{"formula": "[Ru(OH)2(H2O)4] in water", "case": "distorted octahedral, S = 0", "xc": "B3LYP-D4/C-PCM with no outer waters", "Ru–OH bond length [angstrom]": 2.091, "distance from Ru to the nearest coordinated water oxygen [angstrom]": 2.150, "longest Ru–water bond distance [angstrom]": 2.223}